We ran r²SCAN+rVV10 on orthorhombic europium dysprosium copper sulfide EuDyCuS<sub>3</sub> [Pnma] and found that its modulus of rigidity is 39 GPa and its E is 97 GPa.
We ran DFT (r2SCAN) on Sc2GaSn3 [Amm2] and found that its modulus of rigidity is 42 GPa and its E is 104 GPa.
When monoclinic sodium gadolinium selenide NaGd<sub>2</sub>Se<sub>3</sub> [C2/m] is calculated with DFT (r2SCAN), the modulus of rigidity is 35 GPa and the E is 87 GPa.
When monoclinic GeLu<sub>2</sub>O<sub>5</sub> [C2/c] is calculated with DFT (r2SCAN), the modulus of rigidity is 55 GPa and the E is 136 GPa.